compound, space group, theory, magnetic anisotropy constant K [MJ/m³], MAE [meV per magnetic atom]
Hf6MnAl2, #189, r²SCAN with spin–orbit coupling, 0.76, 0.84